First-principles data

Q: What does DFT-r2SCAN give for an O atom (bonded to 2 In and 2 Zn; 3.37 Å from the defect) at interstitial H (charge -1; as a hydroxyl; nearest metals Zn at 2.4 Å, Zn at 2.4 Å, Zn at 2.6 Å, In at 2.6 Å and In at 2.7 Å) in a-In–Ga–Zn–O with cation ratio In:Ga:Zn = 3:1:2 (remark: not checked against measurements; a learned potential made the glass; it may ionize in a larger cell; metals trap two of the electrons, and in HSE06 such forms are almost never as stable as charge +1; without the cell's charged background, about 0.2 eV higher per unit of positive charge; with the core hole its sign may differ)?
A: The initial-state O 1s binding-energy shift (relative to its element's mean in the defect-free film) is -0.16 eV and the initial-state O 1s binding-energy shift (relative to the same atom without the defect) is -0.01 eV.

Q: What does PBE0-D3(BJ)//ωB97X-D3(BJ) give for gaseous Mo(SiClF2)Cl3 (remark: the singlet is spin-contaminated, so the true gap may be twice this)?
A: The energy of the singlet relative to the triplet is 34.7 kJ/mol.

Task: estimate the DFT-HSE06 result for interstitial H near the interface of SiO2 on Si0.75Ge0.25(110) strained to Si (5.2 Å into the amorphous SiO2 from interface 2, bonded to 1 O at charge +1, bonded to 1 Si at charge -1, Fermi level at the VBM of Si0.75Ge0.25, against H2 molecules) (remark: one site in one model; not checked against measurements).
Answer: formation energy (charge +1) 0.88 eV, formation energy (charge 0) 2.38 eV and formation energy (charge -1) 2.76 eV

Task: estimate the PBE0-D3(BJ)//ωB97X-D3(BJ) result for the reactant complex of the gas-phase ligand exchange Ti(CH3)Cl3 + BH3 → TiHCl3 + BH2CH3 (singlet) (remark: not checked against measurements).
Answer: enthalpy at 298 K relative to the separated reactants -76.5 kJ/mol

Task: estimate the PBE0-D3(BJ)//ωB97X-D3(BJ) result for the gas-phase electron-impact dissociative ionization e + SiF2(NiPr2) → SiF2⁺ + NiPr2 + 2e (remark: not checked against measurements).
Answer: thermochemical threshold energy at 0 K 12.69 eV

Q: What does r2SCAN-D4//ωB97X-D3(BJ) give for Cl atom loss from gaseous CH2(SiCl3)2 to form SiCl3CH2SiCl2 (parent molecule: bis(trichlorosilyl)methane) (remark: not checked against measurements)?
A: The bond dissociation energy at 0 K is 4.64 eV.

Q: What does HSE06 on r2SCAN+rVV10 geometries give for a vacuum-separated HfO2 (110) slab containing 6 cation planes and constructed from the tetragonal structure (space group P42/nmc) (indexed with a = 3.6 Å, b = 3.6 Å, c = 5.2 Å, 2 × (O → 2 F) per 26 Å² surface cell on each side) (remark: not checked against measurements; it may have no barrier to the lower form; only metastable; the k-mesh can miss a band edge)?
A: The ionisation energy (mean of both faces) is 8.81 eV, the electron affinity (mean of both faces) is 2.59 eV and the computed band gap (counting any surface states) is 6.22 eV.

Task: estimate the optB88-vdW//rev-vdW-DF2 result for the reaction Rh(acac)(CO)2* → Rh(CH3C(O)CHC(CH2)O)(CO)2* + H* on Rh(111) precovered with 5.1 O per nm² (1.57 nm² cell, acac: acetylacetonate) (remark: the same calculation in rev-vdW-DF2 missed its lab check on clean surfaces' barriers).
Answer: activation barrier from the adsorbed reactant 0.57 eV, energy of the transition state relative to the gas-phase reactant -2.06 eV and energy of the transition state less that on the clean surface, both relative to the gas 0.78 eV